Ru2WGa (P4/mmm, #123); r²SCAN; elastic stiffness C11 392 GPa; elastic stiffness C12 201 GPa; elastic stiffness C13 236 GPa; elastic stiffness C33 355 GPa; elastic stiffness C44 158 GPa; elastic stiffness C66 160 GPa
La2RhIr3Si4 (P-4m2); r²SCAN; g(EF) 0.38 per eV per atom
RaFe2S3 (Amm2); HSE06; calculated minimum direct band gap 2.16 eV; calculated Eg^SOC 2.15 eV
LaPdCuAu (R3m, #160); r²SCAN; size of the Pd NMR quadrupolar coupling CQ 135 MHz; highest nuclear quadrupole resonance frequency of palladium 40.4 MHz; principal EFG component Vzz at the Cu site 4.30 ×10²¹ V/m²; electric field gradient asymmetry η at the copper nucleus 0.00; size of the Cu NMR quadrupolar coupling CQ 22.8 MHz; highest nuclear quadrupole resonance frequency of copper 11.4 MHz
CuZn2F6 (P21/c, #14); HSE06; calculated minimum direct band gap 4.72 eV
Y2Pd5Au (I4/mmm); r²SCAN; ρλ along the worst axis 23.6 ×10⁻¹⁶ Ω m²
chalcopyrite CuInS2; r²SCAN; size of the In NMR quadrupolar coupling CQ 3.13 MHz; highest nuclear quadrupole resonance frequency of indium 0.522 MHz; principal EFG component Vzz at the S site -6.48 ×10²¹ V/m²; electric field gradient asymmetry η at the sulfur nucleus 0.56; size of the S NMR quadrupolar coupling CQ 10.9 MHz; highest nuclear quadrupole resonance frequency of sulfur 5.72 MHz
Bi3FeO6 (Cmc21); HSE06; calculated bandgap 3.07 eV
TmFe4B (P6/mmm); r²SCAN; interband contribution to ε2 at 3 eV 14; interband contribution to ε2 at 5 eV 6.8
Li2CaSn (Fm-3m); r²SCAN; mean atoms-in-molecules (AIM) basin volume for Li 4.0 Å^3; mean atoms-in-molecules (AIM) basin volume for Ca 16.1 Å^3; mean atoms-in-molecules (AIM) basin volume for Sn 58.8 Å^3
NiSn(PO4)2 (P21/m, #11); r²SCAN+U shifted to the HSE06 gap; energy at which direct absorption first reaches 1 per micrometre 5.21 eV; calculated excess of the optical onset over the energy gap 0.64 eV; energy at which direct absorption first reaches 10 per micrometre 5.93 eV; linear absorption coefficient (direct transitions, 589 nm) 0.00 per μm; ideal PCE at 0.5 μm absorber thickness (direct transitions only) 0.0 %
MgZrZn4 (P6/mmm, #191); r²SCAN; principal EFG component Vzz at the Mg site -1.84 ×10²¹ V/m²; electric field gradient asymmetry η at the magnesium nucleus 0.00; size of the Mg NMR quadrupolar coupling CQ 8.85 MHz; highest nuclear quadrupole resonance frequency of magnesium 2.66 MHz; principal EFG component Vzz at the Zr site -2.47 ×10²¹ V/m²; electric field gradient asymmetry η at the zirconium nucleus 0.00
CsRbCN2 (Cm); r²SCAN; energy separation between the two highest valence bands 0.10 eV
CsCeSiSe4 (P212121, #19); r²SCAN+rVV10; Ce atomic magnetic moment μ(Ce) 1.01 μB
In2Cr3O8 (C2/m); HSE06; calculated bandgap 0.69 eV
Rb3Tb2DyTe6 (C2/m); r²SCAN+rVV10 (remark: 4f levels left out); calculated minimum direct band gap 2.18 eV; calculated Eg^SOC 1.26 eV; calculated minimum direct band gap with spin-orbit coupling 2.06 eV
CsCl-type CoSi; r²SCAN; interband contribution to ε2 at 0.5 eV 20; interband contribution to ε2 at 0.75 eV 12; interband contribution to ε2 at 1 eV 13; interband contribution to ε2 at 1.25 eV 20; interband contribution to ε2 at 1.5 eV 22; interband contribution to ε2 at 2 eV 17
Na2CdSnSe4 (I-4); r²SCAN; r2SCAN gap without SOC 1.82 eV
NaAlVCl6 (P-31c, #163); r²SCAN+U; magnetic moment 0.00 μB per atom
K3LiAs2O7 (C2221, #20); r²SCAN; As–O nearest-neighbor distance 1.67 angstrom; Li–O nearest-neighbor distance 1.98 angstrom; K–O nearest-neighbor distance 2.66 angstrom
Ti3Fe2Sn3 (P-62m, #189); r²SCAN; R(450 nm) 51 %; R(550 nm) 54 %; R(633 nm) 54 %; R(650 nm) 56 %
Y8CO4N3 (R-3m, #166); r²SCAN; C_abs/V of a small sphere in water (400–700 nm) 26 μm²/μm³; C_abs/V of a small sphere in water (700–1350 nm) 29 μm²/μm³
ScTiIn2 (P4/mmm); r²SCAN; CIELAB lightness L* 74; a* (CIELAB colour) -2; b* value -1; CIE 1976 a,b chroma 2
C10H21ClN2O (P21); r²SCAN+rVV10; size of the Cl NMR quadrupolar coupling CQ 5.13 MHz; highest nuclear quadrupole resonance frequency of chlorine 2.57 MHz
C14H10BrN3O3 (P1); r²SCAN+rVV10; conduction-band effective mass at 2° from the a axis 6.3 m_e; effective electron mass along b* 8.4 m_e
SrCaRh2Ge2 (P4mm, #99); r²SCAN; mean atoms-in-molecules (AIM) basin volume for Sr 21.5 Å^3; mean atoms-in-molecules (AIM) basin volume for Ca 15.9 Å^3; mean atoms-in-molecules (AIM) basin volume for Rh 19.4 Å^3; mean atoms-in-molecules (AIM) basin volume for Ge 27.4 Å^3
Ba2LaNpO6 (P21/c, #14); r²SCAN+U; Np–O nearest-neighbor distance 2.14 angstrom; La–O nearest-neighbor distance 2.41 angstrom; Ba–O nearest-neighbor distance 2.66 angstrom
TiNbCu2Ge4 (P4mm); r²SCAN; G 88.6 GPa; Young's modulus of elasticity 220 GPa; Poisson ratio 0.24; volumetric mass density 7.73 g cm⁻³; bulk modulus (K) 140 GPa; universal anisotropy index A^U 0.25
Cu2GaSe2S (Cc, #9); r²SCAN; bulk modulus B 76 GPa
YHgTc2O8 (P-3m1, #164); r²SCAN+rVV10; plasma frequency ωp 1.21 eV; root-mean-square Fermi velocity 1.70 ×10⁵ m/s; interconnect figure of merit ρλ 60.1 ×10⁻¹⁶ Ω m²; minimum unscreened plasma frequency 0.74 eV; maximum plasma energy ħω_p 1.39 eV; figure of merit ρλ along the optimal transport axis 47.0 ×10⁻¹⁶ Ω m²
Li2PbCeSe4 (P2/m, #10); r²SCAN+SOC; spin splitting of the valence band 0.00 meV; spin-splitting parameter α of the valence band 0.00 eV Å; conduction-band spin splitting 0.00 meV; spin-splitting strength α in the conduction band 0.00 eV Å
TaVPd6 (P4/mmm, #123); r²SCAN; abs(m_spin) on V (SOC) 2.19 μB